First-principles data

vacancy-ordered double perovskite rubidium hexachloroplatinate [Fm-3m, no. 225], +0.5% (001) biaxial strain by DD-RSH-CAM -> computed direct band gap 4.971 eV
Li2HgGeS2Se2 [Fmm2, no. 42], -1% (001) biaxial strain by r²SCAN -> cell volume per atom 22.7 Å3/atom
AlCo3 [Pm-3m, no. 221], 120° magnetically ordered state by GGA-PBEsol -> net spin moment 0.00 μB/atom
ordered W0.5Mo0.5Se0.5Te1.5 [P-6m2, no. 187] by TASK (remark: doubtful: the gap is so narrow that the bands may be inverted) -> hole effective mass (harmonic mean over directions) 0.664 m_e